DFT results

1. the gas-phase reaction RhCl3 + H2 → RhHCl2 + HCl: ωB97M-V//PBE0-D3(BJ) (remark: not checked against measurements; unsure, as CCSD(T) disagrees; a ground state's spin is unsure) reaction enthalpy at 298 K -30.7 kJ/mol, Gibbs free energy of reaction at 298 K and 1 bar -41 kJ/mol, Gibbs free energy of reaction at 500 K and 1 bar -48 kJ/mol, Gibbs free energy of reaction at 700 K and 1 bar -55 kJ/mol
2. gaseous ZrEt3, name: triethylzirconium: ωB97M-V//ωB97X-D3(BJ) (remark: not checked against measurements) adiabatic EA 0.47 eV
3. rhombohedral BaTiO3 [R3m], interstitial Al: DD-RSH-CAM (remark: this charge state isn't settled) d_min(Al–O), q = +3 1.78 angstrom, d_min(Al–O), q = +2 1.78 angstrom
4. cubic Pt [Fm-3m, cubic], suspended (100)-oriented film, 0.39 nm in thickness,, 2 ML, T = 300 K, I ∥ [011]: GGA-PBEsol (remark: not checked against measurements) ballistic Landauer conductance per width 8.41 G₀/nm, area-specific ballistic conductance G_bal/A 1.66 ×10¹⁵ S/m², ratio of ballistic conductance per cross-sectional area to that of the bulk 0.778, electrical conductivity normalized to the bulk value for the same constant relaxation time 0.578
5. NaCl-type MgO with 2 Ba substituted for Mg per 16 formula units, one quasi-random cell, stress-free, space group Fmm2, pseudocubic axes a ≤ b ≤ c: PBEsol on r2SCAN+rVV10 geometries (remark: not checked against measurements; the rock-salt cell is partly reconstructed) a-axis Born effective charge averaged over the Ba atoms 2.55 e, average Z*_bb(Ba) 2.62 e, site-averaged BEC of Ba along c 2.62 e, a-axis Born effective charge averaged over the Mg atoms 2.03 e, average Z*_bb(Mg) 2.01 e, site-averaged BEC of Mg along c 2.01 e
6. aqueous cleavage of the Si-O bond of Si(CH3)3-OSi(OH)3 (a cluster model of a silylated oxide or low-k film) by NH3, 1 M etchant, +3 explicit H2O, direct reaction, no adduct formed: ωB97M-V/SMD//B3LYP-D4 (remark: this method missed its lab check; the change with temperature is unreliable) activation free energy at 80 °C (largest rise from the reactants or any earlier minimum) 120.5 kJ/mol, log10 of the per-bond transition state theory rate in s⁻¹ at 80 °C in 1 M etchant -5.0
7. Si(100)-2×1 saturated with one NH2 and one H per dimer (NH2 groups aligned on one side of the row), band of the antisymmetric N-H stretch of weakly hydrogen-bonded NH2 bonded to Si (one mode per cell) at the reacting site after the step N-H* + MoO2Cl2 → N-MoO2Cl* + HCl, A_cell = 1.2 nm²: r2SCAN+rVV10 (remark: the product may have lower forms) mean bond distance of the stretching bonds 1.010 angstrom, k_∥ (Cartesian, interatomic, along the bond) 42.4 eV/Å², H···O hydrogen-bond length 2.32 angstrom
8. reduced-density amorphous InGaZnO4 (ρ = 5.24 g cm⁻³), Ga atom (bonded to 4 O at 1.82 to 1.87 Å) (the 2nd highest in coupling of 3 such), pristine structure from quench run 4: r2SCAN meta-GGA (remark: such values missed their lab check; a learned potential made the glass) ⁷¹Ga QCC (C_Q) 13.9 MHz, asymmetry parameter of the nuclear quadrupole interaction 0.60
9. a-In–Ga–Zn–O with cation ratio In:Ga:Zn = 5:1:6, O atom (bonded to 4 In; 2.27 Å from the defect) at an O vacancy holding one H (charge -1; as H on metal; the missing O was bonded to 4 In; nearest metals In at 1.7 Å, In at 2.2 Å, In at 2.3 Å, In at 2.6 Å and In at 3.7 Å): r2SCAN meta-GGA (remark: not checked against measurements; a learned potential made the glass; it may ionize in a larger cell; metals trap two of the electrons, and in HSE06 such forms are almost never as stable as charge +1; without the cell's charged background, about 0.2 eV higher per unit of positive charge; with the core hole its sign may differ) initial-state chemical shift of the O 1s binding energy from its mean in the defect-free film 0.39 eV, initial-state O 1s core-level binding energy shift relative to the same atom in the defect-free structure 0.36 eV
10. the gas-phase dissociative electron attachment e⁻ + ZrCl2(OMe) → ZrCl2⁻ + OCH3: r2SCAN-D4//ωB97X-D3(BJ) (remark: not checked against measurements) reaction threshold energy from thermochemistry at 0 K 3.76 eV
11. OH-terminated α-cristobalite SiO2(101) bearing 4.9 single Si–OH groups per square nanometer, adsorbed product of the step O-Hf(C5H5)(NMe2)2* + O3 → O-Hf(NMe2)2(C5H5O3)* (earlier: HfCp(NMe2)3 binds at O-H and loses NMe2 as HNMe2), surface concentration Γ = 0.61 nm⁻²: r2SCAN on r2SCAN+rVV10 geometries (remark: the product may have lower forms) adsorption-induced vacuum level shift ΔE_vac (relative to the surface without adsorbate) -0.38 eV
12. reaction Ru(cod)(CO)3(g) + 11 O2(g) → Ru(s) + 8 CO2(g) + 3 CO(g) + 6 H2O(g), cod: 1,5-cyclooctadiene: optB88-vdW//rev-vdW-DF2 (remark: this method missed its lab check, putting depositions too far uphill) reaction energy from total electronic energies -43.13 eV, Gibbs free energy change at 200 °C for gaseous reactants and products each at 1 bar -46.50 eV, Gibbs free energy change at 300 °C for gaseous reactants and products each at 1 bar -47.20 eV, Gibbs free energy change at 400 °C for gaseous reactants and products each at 1 bar -47.91 eV
13. amorphous In-Ga-Zn oxide (In:Ga:Zn = 1:1:2), In atom (with a share of the trapped electrons; neighbours O at 2.10, 2.21, 2.22 and 2.64 Å; nearest metal Zn at 2.60 Å; 1.75 Å from the defect) at an O vacancy holding one H (charge -1; as H on metal; the missing O was bonded to 2 Ga and 1 Zn; nearest metals In at 1.8 Å, Zn at 2.1 Å, Ga at 2.7 Å, In at 3.0 Å and Ga at 3.1 Å): LAK on r2SCAN geometries (remark: such values missed their lab check, which had only other elements; a learned potential made the glass; it may ionize in a larger cell; metals trap two of the electrons, and in HSE06 such forms are almost never as stable as charge +1; the sign means little, as η is near 1) ¹¹⁵In quadrupolar coupling constant C_Q -314 MHz, asymmetry parameter of the nuclear quadrupole interaction 0.93
14. Y–Gd co-doped polar o-phase ZrO2 (Pca2_1) with Y on 6.25% and Gd on 6.25% of cation sites, compensated by vacancies on 3.12% of O sites, fully relaxed (zero stress), one Zr28Y2Gd2O62 SQS realization, single ferroelectric domain, Voigt axes 1 ∥ long lattice vector and 3 ∥ P counted from fluorite: HSE06 hybrid DFT (remark: not checked against measurements; a more distorted form of the stress-free polar phase is lower) C11 321 GPa, C22 369 GPa, C33 383 GPa, C23 132 GPa, C13 106 GPa, C12 130 GPa
15. single nitrogen vacancy near the interface of fully strained Al0.25Ga0.75N on (0001)-oriented GaN, interface 1 (Al0.25Ga0.75N on Ga-polar GaN(0001)), 1.6 Å into the GaN: TASK (remark: one site in one model; a metastable level in HSE06; the same calculation in HSE06 missed its lab check) Fermi level position above the GaN VBM where the stable charge state changes between +3 and +2 0.04 eV
16. the reaction Al(CH3)3Cl* → Al(CH3)3* + Cl* on Al-terminated RuAl(100): harmonic transition-state theory on optB88-vdW//rev-vdW-DF2 (remark: the same calculation in rev-vdW-DF2 missed its lab check on barriers) log10 of the reverse rate constant in s⁻¹ at 300 °C, per site at unit coverages 10.8
17. the reaction Mo((CH3)3CN)2(CH3NCH2)(N(CH3)2)* → Mo((CH3)3CN)2(N(CH3)2)* + CH3NCH2* on Mo(321): harmonic transition-state theory on optB88-vdW//rev-vdW-DF2 (remark: the same calculation in rev-vdW-DF2 missed its lab check on barriers) decadic logarithm of the forward rate coefficient in s⁻¹ at 200 °C 7.6, decadic logarithm of the forward rate coefficient in s⁻¹ at 300 °C 8.6, decadic logarithm of the forward rate coefficient in s⁻¹ at 400 °C 9.2, log10 of the reverse rate constant in s⁻¹ at 300 °C, per site at unit coverages -5.1
18. gas-phase reaction [InCl2(NMe2)]2 → 2 InCl2(NMe2): a collision-limit estimate on ωB97M-V//PBE0-D3(BJ) (remark: not checked against measurements) upper-bound log10 k(p→∞) at 200 °C, with k in s⁻¹ -6.9, upper-bound log10 k(p→∞) at 300 °C, with k in s⁻¹ -2.2, upper-bound log10 k(p→∞) at 400 °C, with k in s⁻¹ 1.1
19. gas-phase reaction AlMeCl2 + HF → AlMeFCl + HCl: ωB97M(2)//PBE0-D3(BJ) reaction enthalpy at 298 K -24.7 kJ/mol
20. (111) face of β-PbF2, reaction Pb* + 2 F* + Sn(acac)2(g) → Pb vacancy + PbF(acac)(g) + SnF(acac)(g) at a top Pb atom (originally bonded to 7 F), A = 1.35 nm² per surface cell: rev-vdW-DF2//r2SCAN+rVV10 (remark: r2SCAN+rVV10 missed its lab check on which materials etch; the vacancy's form may be peculiar to r2SCAN+rVV10) energy of the overall reaction per atom removed 2.77 eV
21. Pca2₁ ZrO2 with 6.25% Er on cation sites, compensated by vacancies on 1.56% of O sites, (111) film, ε_xx = ε_yy = +2%, single SQS cell (Zr30Er2O63): r2SCAN+rVV10 average AIM (Bader) charge of Er 2.21 e, average AIM (Bader) charge of Zr 2.69 e, average AIM (Bader) charge of O -1.35 e
22. amorphous In-Ga-Zn oxide (In:Ga:Zn = 4:2:3), Zn atom (bonded to 4 O; 2.44 Å from the defect) at interstitial H (charge +1; as a hydroxyl; nearest metals Zn at 2.3 Å, Zn at 2.4 Å, Zn at 2.4 Å, In at 2.5 Å and Ga at 3.0 Å): r2SCAN meta-GGA (remark: such values missed their lab check; a learned potential made the glass) zinc-67 quadrupolar coupling C_Q -16.9 MHz, asymmetry parameter of the nuclear quadrupole interaction 0.69
23. a-In–Ga–Zn–O with cation ratio In:Ga:Zn = 1:3:2, O atom (bonded to 2 Ga and 1 Zn; 3.31 Å from the defect) at interstitial H (charge -1; as a hydroxyl; nearest metals Ga at 2.3 Å, Zn at 2.5 Å, Ga at 2.8 Å, Zn at 2.8 Å and Ga at 2.9 Å): r2SCAN meta-GGA (remark: such values missed their lab check; a learned potential made the glass; metals trap two of the electrons, and in HSE06 such forms are almost never as stable as charge +1) ¹⁷O quadrupole coupling constant (C_Q) 5.89 MHz, asymmetry parameter of the nuclear quadrupole interaction 0.63
24. 4-layer MoSe2 with AbA CaC AcA CbC stacking, atomic planes listed from the bottom, A/B/C for anions and a/b/c for cations: rev-vdW-DF2 (remark: not checked against measurements) VBM energy with the top-side vacuum level set to zero -5.287 eV, E_CBM w.r.t. the vacuum above the top surface -4.348 eV
25. wurtzite GaN [P63mc, hexagonal], complex formed by As substituting for N and F substituting for N, defect charge of 0: r2SCAN meta-GGA (remark: such values missed their lab check, which had only other elements) initial-state chemical shift of the gallium 2p binding energy for one atom 4.2 Å from the centre of the defect, referenced to the perfect lattice 0.10 eV
26. adsorbed BF3 on Ir(111): optB88-vdW//rev-vdW-DF2 (remark: the same calculation in rev-vdW-DF2 missed its lab check on binding energies) harmonic free energy of adsorption at 10 Pa and 200 °C 0.76 eV, harmonic free energy of adsorption at 10 Pa and 300 °C 0.96 eV, harmonic free energy of adsorption at 10 Pa and 400 °C 1.16 eV
27. reaction AlH(Me-amd)* → AlH* + Me-amd* on Al-terminated θ-CuAl2(001), Me-amd: N,N'-dimethylacetamidinate: optB88-vdW//rev-vdW-DF2 (remark: this method puts whole depositions too far uphill) surface reaction energy ΔE, each adsorbate in its own cell 0.09 eV
28. fluorosilicate glass (SiOF) with 7% F (modelled as Si36F8O68), one triplet O2 molecule, at one cell's lowest site, centred 3.02 Å from the nearest atom of the undisturbed glass, closest contact O to F 3.02 Å: rev-vdW-DF2 on r2SCAN+rVV10 geometries (remark: not checked against measurements; the glass is a bond-switching model; the search can miss sites where the gas takes an electron or reacts) insertion energy (from the gas phase, negative when bound) -0.26 eV
29. amorphous SiO2 between Ru(0001) electrodes with 1.1 more O per nm², O atom (bonded to 2 Si at 1.61 to 1.62 Å with an angle of 146°; 2.5 Å from the defect's centre; 3.5 Å into the amorphous SiO2 from the electrode's outer plane) at F on O's site (2.4 Å into the amorphous SiO2 from the electrode's outer plane) in a stack: LAK ΔSCF on r2SCAN geometries (remark: atoms' shifts narrowly missed their lab check; one small model of the interface; the oxide's binding energies are probably too high) binding energy of the oxygen 1s core level from the Fermi energy, calibrated using one experimental line 532.92 eV
30. surface reaction RhCl(CO)2_ads → Rh(CO)2_ads + Cl_ads on Rh(111) with 9.9 × 10¹⁴ cm⁻² of preadsorbed O, lateral cell area: 1.01 nm²: optB88-vdW//rev-vdW-DF2 (remark: the same calculation in rev-vdW-DF2 missed its lab check on clean surfaces' barriers; the layer rearranges into a higher form than its reference, and a lower one may exist; the search may have missed a lower arrangement of the layer) activation barrier relative to the adsorbed reactant 0.70 eV, activation barrier for the back reaction starting from separately adsorbed products 0.19 eV, E_TS − E(gas-phase reactant) -1.37 eV, change in transition-state energy from the clean surface, with both energies relative to the gas 1.93 eV
31. amorphous In-Ga-Zn oxide (In:Ga:Zn = 1:3:6), In atom (neighbours O at 2.06, 2.09, 2.15, 2.15 and 2.20 Å; nearest metal Zn at 2.97 Å; 5.11 Å from the defect) at an O vacancy holding one H (charge 0; as H on metal; the missing O was bonded to 1 In, 2 Ga and 1 Zn; nearest metals Ga at 1.7 Å, Ga at 1.9 Å, Zn at 1.9 Å, In at 2.6 Å and Ga at 3.2 Å): HSE06 on r2SCAN geometries (remark: a learned potential made the glass; this form is never the stable one in HSE06) s-orbital spin population in the atom's PAW sphere 0.002 electrons, α minus β p-electron population in the atom's PAW sphere 0.002 electrons, n_d↑ − n_d↓ in the atom's PAW sphere 0.001 electrons
32. non-crystalline Nb2O5, reaction Nb-O + H2O → Nb-OH + H-O of one molecule with one Nb-O bond, one representative site, d(Nb–O) = 1.91 Å, ∠Nb–O–Nb = 151°, attacked Nb bound to 5 O, leaving O to 2 Nb: rev-vdW-DF2 on r2SCAN+rVV10 geometries (remark: barely checked against measurements; a learned potential made the glass; other bonds change too; probably about 0.2 eV too low, to judge by coupled cluster on molecules; the search is unsure in glasses with a metal; includes the molecule's move from another atom, where it may react more easily; the attacked bond doesn't fully break) barrier to reaction from the molecule's energetically most favourable state beside the bond 1.47 eV